Relaxed structures from a DFT study of Hf(NMe2)4 adsorbed on amorphous Ta2O5 with 4.7 OH per nm²

They can include metastable forms and reference structures, such as a clean host or a free molecule. Learned potentials proposed many of the starting structures, and made any amorphous part.

A slab (H12O66Ta24), relaxed in r2SCAN+rVV10 with the first 49 atoms held:
102
Lattice="11.1278 0 0 -0.443 11.4116 0 0 0 29" pbc="T T F"
H 3.724 9.519 5
H 2.882 7.387 5.176
O 2.842 9.295 5.318
O 2.924 6.495 5.567
H 0.595 9.244 5.573
H 1.855 0.684 6.546
O 0.745 9.534 6.479
H 6.773 5.905 6.679
O 9.882 7.999 6.74
O 7.698 6.181 6.752
O 4.599 10.291 6.785
O 2.536 0.328 7.125
O 4.84 5.154 7.054
Ta 2.679 9.712 7.248
Ta 3.183 6.081 7.387
O 7.596 0.341 7.471
O 9.711 10.951 7.577
H 5.228 4.593 7.747
O 1.61 5.16 7.701
O 10.525 2.332 7.774
O 10.202 5.142 7.752
Ta 9.133 6.652 7.841
O 3.209 7.957 7.753
Ta 5.841 0.005 8.033
O 1.934 2.64 7.963
Ta 10.502 9.309 8.037
O 4.866 1.625 8.154
Ta 9.224 1.087 8.33
Ta 0.371 3.85 8.551
O 7.918 2.576 8.663
O 1.227 9.525 8.707
Ta 3.028 1.444 8.814
O 8.508 8.423 8.819
O 3.427 10.754 8.916
O -0.254 7.551 9.128
O 3.652 5.793 9.381
O 8.093 5.995 9.474
O 5.946 4.169 9.618
O 5.814 10.594 9.649
Ta 7.89 4.029 9.814
O 9.86 3.814 9.904
O 9.649 0.663 10.041
O 5.704 8.032 9.97
O 10.435 9.963 10.014
O 1.763 1.004 10.234
O 3.557 2.826 10.165
O 1.224 3.877 10.188
Ta 7.494 7.897 10.373
O 2.809 8.551 10.393
Ta 0.81 8.423 10.547
Ta 4.325 4.612 10.551
Ta 4.375 9.519 10.61
Ta -0.208 11.403 11.216
O 1.224 6.757 11.407
O 7.701 9.4 11.476
O 3.764 11.206 11.508
O -0.046 2.029 11.557
O 8.005 3.504 11.584
Ta 1.95 2.717 11.714
O 10.209 8.093 11.72
O 0.994 9.983 11.72
O 2.916 4.602 11.947
O 5.37 5.524 11.88
Ta 10.037 3.586 11.976
O 9.956 5.425 11.991
O 7.702 6.821 11.999
O 4.842 9.021 12.352
O 3.56 2.286 12.676
O 9.697 11.104 12.691
O 1.616 0.872 12.768
O 0.786 3.92 12.845
Ta 1.744 5.833 13.024
Ta 3.462 0.367 13.079
Ta 9.653 7.009 13.083
O 3.034 7.185 13.243
Ta 8.204 10.144 13.173
O 6.686 11.285 13.248
Ta 6.488 5.956 13.32
O 9.379 3.154 13.744
O 0.145 6.639 13.924
O 8.674 8.481 13.973
O 2.883 10.059 13.979
Ta 4.012 8.537 14.132
O 6.275 4.284 14.25
O 8.328 5.674 14.165
O 5.663 7.258 14.242
O 4.804 0.804 14.458
O 2.383 5.254 14.799
Ta 7.997 3.751 14.863
Ta 6.505 0.318 15.049
O 5.342 9.751 15.224
O 8.014 10.757 15.161
O 7.335 2.025 15.28
H 2.016 4.491 15.252
H 3.08 6.91 15.825
O 3.418 7.822 15.797
H 8.312 10.216 15.896
H 5.484 9.417 16.118
O 8.554 4.226 16.606
H 8.845 5.102 16.871
O 6.436 0.067 16.977
H 6.861 0.696 17.564
